Formula  System  Theory  Density of states within about 0.4 eV of the Fermi energy [states/eV per atom]  Spin polarisation near the Fermi level [%]  Largest local magnetic moment (spin contribution) [μB]
C14 ZrMn2  ferromagnetically ordered  DFT-PBEsol  1.271  13.73  0.875